Simulation summary

According to r2SCAN+rVV10, Ag2In2TeSe3 (C2, monoclinic) has a shear modulus of 13 GPa and a Young's modulus of 35 GPa. At the r²SCAN level, BaPd2SbAs (I4/mmm, tetragonal) shows a formation energy per atom of -0.86 eV per atom. At the r2SCAN+rVV10 level, Cs2HgSbBr6 (Fm-3m, cubic) shows a net magnetic moment μ of 0.00 μ_B/atom. According to r²SCAN, ilmenite-type ZnMnO3 has a theoretical density of 5.75 g/cm^3, an energy relative to competing phases of 8 meV atom⁻¹ and an E_coh per atom of 4.53 eV per atom. According to r2SCAN+U, Li2NiSiO4 (Pmn2_1, orthorhombic) has a mean atomic volume of 10.0 Å³ per atom. At the r²SCAN level, Co3AlSi5 (C2/c, monoclinic) shows a formation energy per atom of -0.38 eV per atom. In the lab, GeTe (R3m) shows a thermal conductivity of 3 W/(m K) (300 K, lattice part). At the Boltzmann equation in r2SCAN+D4 level, GeTe (Pnma, orthorhombic) shows a wave-like tunneling fraction of the lattice thermal conductivity at 300 K from the Boltzmann transport equation with r2SCAN of 2.00 %, an average lattice thermal conductivity at 300 K from the Boltzmann transport equation with r2SCAN of 3.02 W/(m K), a mean fractional phonon linewidth at T = 300 K from r²SCAN Boltzmann transport calculations of 1.10 %, a lowest directional κ_L at 300 K (r2SCAN, phonon BTE) of 0.87 W/(m K) and a κ_L anisotropy (max/min) at 300 K from the r²SCAN phonon BTE of 6.83. According to r2SCAN+U, YCu3Cr4O12 (Im-3, cubic) has a four-phonon contribution to the total scattering rate of heat-carrying phonons at 300 K (BTE, r2SCAN+U) of 7.5 %.